Calculated properties

DFT-HSE06 predicts that Ca2InOsO6 (space group P21/c) has a mean free path above which phonons carry half of the heat at 300 K (Boltzmann transport, HSE06) of 33.5 nm and a four-phonon scattering fraction for heat-carrying phonons at 300 K (BTE, HSE06) of 9.0 %.
DFT-HSE06 gives V4MgCu3O14 (space group No. 1) a mean free path above which phonons carry half of the heat at 300 K (Boltzmann transport, HSE06) of 13.1 nm and a four-phonon scattering fraction for heat-carrying phonons at 300 K (BTE, HSE06) of 28.2 %.
DFT-HSE06 predicts that NiV2O6 (space group P-1) has a mean free path above which phonons carry half of the heat at 300 K (Boltzmann transport, HSE06) of 24.4 nm, a four-phonon scattering fraction for heat-carrying phonons at 300 K (BTE, HSE06) of 7.9 % and a HSE06 isotope effect P = κ_pure/κ_nat − 1 on the lattice thermal conductivity at 300 K of 0.28 %.
DFT-HSE06 predicts that Ga2MnO4 (space group No. 227) has a mean free path above which phonons carry half of the heat at 300 K (Boltzmann transport, HSE06) of 113.5 nm and a four-phonon scattering fraction for heat-carrying phonons at 300 K (BTE, HSE06) of 3.5 %.
DFT-HSE06 gives FeCu2Na3O6 (space group No. 12) a mean free path above which phonons carry half of the heat at 300 K (Boltzmann transport, HSE06) of 25.7 nm and a four-phonon scattering fraction for heat-carrying phonons at 300 K (BTE, HSE06) of 5.9 %.
DFT-HSE06 gives Gd2PbSe4 (space group No. 10) a mean free path above which phonons carry half of the heat at 300 K (Boltzmann transport, HSE06) of 9.4 nm and a four-phonon scattering fraction for heat-carrying phonons at 300 K (BTE, HSE06) of 16.4 %.
DFT-HSE06 predicts that V4Ni2O9 (space group No. 9) has a mean free path above which phonons carry half of the heat at 300 K (Boltzmann transport, HSE06) of 47.4 nm and a four-phonon scattering fraction for heat-carrying phonons at 300 K (BTE, HSE06) of 2.9 %.
DFT-HSE06 predicts that Cr2O5P (space group No. 15) has a mean free path above which phonons carry half of the heat at 300 K (Boltzmann transport, HSE06) of 33.9 nm and a four-phonon scattering fraction for heat-carrying phonons at 300 K (BTE, HSE06) of 16.9 %.
DFT-HSE06 predicts that FeVP2O8F2 (space group No. 2) has a mean free path above which phonons carry half of the heat at 300 K (Boltzmann transport, HSE06) of 11.0 nm and a four-phonon scattering fraction for heat-carrying phonons at 300 K (BTE, HSE06) of 13.0 %.
DFT-HSE06 predicts that NiO (space group Fm-3m) has a mean free path above which phonons carry half of the heat at 300 K (Boltzmann transport, HSE06) of 165.3 nm, a four-phonon scattering fraction for heat-carrying phonons at 300 K (BTE, HSE06) of 10.0 % and a HSE06 isotope effect P = κ_pure/κ_nat − 1 on the lattice thermal conductivity at 300 K of 3.52 %.
DFT-HSE06 gives Y2SiTe (space group R-3m) a mean free path above which phonons carry half of the heat at 300 K (Boltzmann transport, HSE06) of 38.5 nm and a four-phonon scattering fraction for heat-carrying phonons at 300 K (BTE, HSE06) of 13.5 %.
DFT-HSE06 gives orthorhombic Mn2Ca3O7 (space group No. 36) a mean free path above which phonons carry half of the heat at 300 K (Boltzmann transport, HSE06) of 34.0 nm, a four-phonon scattering fraction for heat-carrying phonons at 300 K (BTE, HSE06) of 9.5 % and a bulk-normalised phonon thermal conductivity κ_ph/κ_ph,bulk at grain size d = 50 nm and T = 300 K (HSE06) of 64.3 %.